Simulation summary

Formula	Symmetry	System	Functional	Remark	Result
bare Ru(0001)	-	band of the antisymmetric W-F stretch of F bonded to W (one mode per cell) at the reacting site before the step WF4* → WF3* + F* (earlier: WF6 dissociates at its bond to F, then the fragment gives F to the face), 1.0 nm² cell	r2SCAN+rVV10	-	mean bond distance of the stretching bonds 1.847 Å; k$_{∥}$ (Cartesian, interatomic, along the bond) 27.5 eV/Å²
O vacancy with added N near the Al$_{2}$O$_{3}$/Si(001) interface	-	0.2 Å into the amorphous Al2O3 from interface 1, the upper (001) face of Si against Al2O3	HSE06	one site in one model; this method missed its lab check	defect level (0/-1) above E$_{V}$ of silicon 0.16 eV
amorphous gallium-zinc oxide (5:1 Ga:Zn)	-	O atom (bonded to 2 Ga and 2 Zn at 1.89 to 2.04 Å), defect-free, quenched sample 7	r2SCAN with semicore states	such values missed their lab check; a learned potential made the glass	NQCC C_Q for ¹⁷O 3.07 MHz
aqueous oxidation of the Si-Si bond of SiH(OSiH3)(SiH3)-SiH3 (a cluster model of silicon's native oxide) by ClO⁻	-	3 further explicit waters, etchant at 1 mol/L, a second alternative to the lowest path found, multistep oxidation	ωB97M-V/C-PCM//B3LYP-D4	this method missed its lab check; only the oxidant's O transfer was searched, and its Cl transfer may be much faster	activation free energy at 25 °C (largest rise from the reactants or any earlier minimum) 43.5 kJ mol⁻¹
PbZrO3	Pbam	Fe on Zr's site, with the pure elements as reservoirs	HSE06	a hybrid suits this metal reservoir poorly; not checked against measurements	formation energy for E$_{F}$ in the middle of the band gap 5.88 eV; stable charge state q at midgap E$_{F}$ -1 e; ΔE$_{f}$(q = +4) with the Fermi energy at the VBM 6.72 eV; ΔE$_{f}$(q = +3) with the Fermi energy at the VBM 6.77 eV; ΔE$_{f}$(q = -1) with the Fermi energy at the VBM 7.84 eV; ΔE$_{f}$(q = -2) with the Fermi energy at the VBM 10.33 eV
gas-phase protolysis SiH(N(CH3)2)3 + HCl → SiCl(N(CH3)2)3 + H2	-	-	PBE0-D3(BJ)//ωB97X-D3(BJ)	the same calculation in ωB97M-V missed its lab check on activation energies	activation enthalpy at 298 K relative to the separated reactants on the singlet surface 98.9 kJ mol⁻¹
H interstitial in amorphous InGaZnO$_{4}$ (cooling rate 270 K/ps)	-	charge +1, as a hydroxyl whose O is bonded to Ga at 1.85 Å, Zn at 2.00 Å, with the next O 2.35 Å from H	r²SCAN	a learned potential made the glass; this method's wavenumbers just missed their lab check	O-H stretching mode frequency (harmonic) 3621 cm^-1; O–H distance 0.974 Å; H Bader charge 0.62 e
ditantalum nitride	P$\bar{3}$1m, No. 162	V_Ta–S complex	r²SCAN	not checked against measurements; the lowest interstitial has a host atom off its site, which may take a high barrier to reach; in the undisturbed crystal it would dissolve less, bind to vacancies more strongly and perhaps move faster	base-10 logarithm of the number of vacancies per host atom needed to bind half of the sulfur atoms at 100 °C -40.5; base-10 logarithm of the number of vacancies per host atom needed to bind half of the sulfur atoms at 400 °C -22.8; base-10 logarithm of the number of vacancies per host atom needed to bind half of the sulfur atoms at 800 °C -14.6
gaseous GeMe3	-	name: trimethylgermanium	binary-encounter-Bethe (BEB) theory on G0W0 levels//ωB97X-D3(BJ)	this method missed its lab check	peak total electron-impact ionisation cross-section 13.9 Å²
Ti$_{3}$AlC(001)/monoclinic HfO$_{2}$(001)/Ti$_{3}$AlC(001)	-	O atom (bonded to 2 Hf at 1.92 to 2.12 Å and 1 Mg at 1.95 Å; bonded to the added Mg; 3.4 Å into the monoclinic HfO2(001) from the electrode's outer plane) at Mg on Hf's site (2.9 Å into the monoclinic HfO2(001) from the electrode's outer plane) in a stack	LAK ΔSCF on r2SCAN geometries	atoms' shifts narrowly missed their lab check; one small model of the interface; the stack's own moments are left out	O 1s core-level shift relative to the same atom in the defect-free structure -0.40 eV
gallium arsenide	-	pair made of a substitutional C impurity at the As site and a vacancy on the As sublattice, charge -1, spin 1/2, about C1 symmetry, nucleus: Ga with 3 As at 2.50 to 2.61 Å and 1 Ga at 2.84 Å, 3.56 Å from the atom with the most spin	r2SCAN on HSE06 geometries	this charge is never the stable one	local spin population from Voronoi analysis 0.044 electrons
monoclinic hafnium oxide	-	pair made of a substitutional S impurity at the O site and a substitutional Sr impurity at the Hf site, charge -2, on the O site with 3 Hf at 2.04 to 2.14 Å, atom: S with 4 Hf at 2.39 to 3.17 Å, 7 O at 2.64 to 2.98 Å and 1 Sr at 2.77 Å, part of the defect	HSE06 ΔSCF on r2SCAN geometries	such values missed their lab check, which had only other elements	S 2p core-level binding energy shift relative to substitutional S on the O site in charge state 0 -0.64 eV